Computed values

When the Ni-doped Σ27(115)[1-10] STGB in fcc Cu (Cu substitutional site, 1.4 Å off the boundary plane, 1 solute/1.00 nm²) is calculated with r2SCAN (remark: this method missed its lab check), the energy of the segregated solute minus that of the solute on a substitutional site in bulk Cu is 0.02 eV.